According to HSE06 on r2SCAN geometries, a Ga atom (with a share of the trapped electrons; neighbours O at 1.85, 1.86 and 1.86 Å; nearest metal Ga at 2.41 Å; 3.45 Å from the defect) at interstitial H (charge -1; as a hydroxyl; nearest metals Ga at 2.3 Å, Zn at 2.5 Å, Ga at 2.7 Å, Zn at 2.8 Å and Ga at 2.9 Å) in amorphous Ga-Zn oxide (Ga:Zn = 2:1) (remark: such values missed their lab check; a learned potential made the glass; metals trap two of the electrons) has a ⁷¹Ga quadrupolar coupling constant C_Q of 13.1 MHz and an electric-field-gradient (EFG) asymmetry η of 0.65.

According to r2SCAN meta-GGA, a Ga atom (bonded to 4 O; 3.91 Å from the defect) (the higher in coupling of 2 such) at interstitial H (charge -1; as H on metal; nearest metals Ga at 1.6 Å, Ga at 1.7 Å, Ga at 2.8 Å, Ga at 3.0 Å and Ga at 3.1 Å) in a-GaZnO (Ga:Zn = 5:1) (remark: such values missed their lab check; a learned potential made the glass; usually not the lowest form at this charge) has a ⁷¹Ga quadrupolar coupling constant C_Q of 23.6 MHz and an electric-field-gradient (EFG) asymmetry η of 0.48.

According to r2SCAN meta-GGA, a Ga atom (bonded to 5 O; 3.26 Å from the defect) at an O vacancy (charge 0; the missing O was bonded to 3 Ga; nearest metals Ga at 1.5 Å, Ga at 1.6 Å, Ga at 2.1 Å, Ga at 3.3 Å and Ga at 3.4 Å) in amorphous In-Ga oxide (In:Ga = 1:5) (remark: such values missed their lab check; a learned potential made the glass) has a ⁷¹Ga quadrupolar coupling constant C_Q of -16.1 MHz and an electric-field-gradient (EFG) asymmetry η of 0.46.